First-principles data

With PBEsol ΔSCF on r2SCAN+rVV10 geometries, we obtain for a surface Hf atom (bonded to 3 O and 4 F, and to F of the adsorbate; 2.0 Å below the adsorbate-free surface's top heavy atom) beside reacted SF4 (split into F3S (with no bond to the surface) and F (on Hf)) on monoclinic HfO2 (-111) surface after fluorination (18.3 × 10¹⁴ F atoms/cm²) (coverage 0.76 per nm²) (remark: its lab check passed, but had no case like this; the surface is metastable, as it has a lower form; its calibration, in a metal, may not carry over; other products may be lower; less sure for a transition metal in a compound) a BE(Hf 4f7/2) relative to E_vac of the surface prior to adsorption (single-line experimental calibration) of 24.30 eV.